First-principles data

[DFT-r2SCAN] Pd2Zn2Zr in C2/m: calculated band gap = 0.00 eV